Computed values

crystal  space group  functional  volume [A^3/atom]
manganese cadmium vanadium oxide (MnCdV₂O₇)  C2  r²SCAN  13